Computed values

crystal, symmetry, system, method, remark, electron affinity χ [eV]
Janus SnSSe, P3m1, "sheet, 1 layer", HSEsol, doubtful, 5.28
c-boron monoarsenide (110) surface, -, d_slab = 15.3 Å, LDA, -, 4.94
half-Heusler TiPtGe (110) surface, F-43m, d_slab = 10.5 Å, PBE, -, 4.11
magnesium tetrahydroaluminate, P-3m1, "isolated sheet, 2 monolayers", r2SCAN, -, 2.86
NaSbSeTe (11-20) surface, R3m, d_slab = 10.6 Å, PBE+D3(BJ), -, 3.79
Ga3Se2S, -, isolated sheet, HSE06@PBE, -, 3.34
WMoTeS3, -, isolated sheet, PBE, doubtful, 3.37
3R-MoSSe, -, "isolated sheet, 2 monolayers", PBE, doubtful, 3.51